We ran TASK on tetragonal ordered BaHf0.5Ti0.5O3 (#99) and found that its calculated E_g^dir − E_g (TASK) is 0.04 eV.